Computed values

A surface Ga atom (bonded to 3 O, and to Cl of the adsorbate; 1.1 Å below the adsorbate-free surface's top heavy atom) beside reacted Si2Cl6 (split into Cl5Si2 (on O and Zn) and Cl (on Ga)) on bare a-InGaZnO<sub>4</sub> (adsorption density 0.86 nm⁻²) was studied in HSE06 ΔSCF on r2SCAN+rVV10 geometries (remark: its lab check passed, but had no case like this; one small patch, and a learned potential made the glass; other products may be lower), where its ΔBE(Ga 2p3/2) vs. the substrate peak equals 0.70 eV.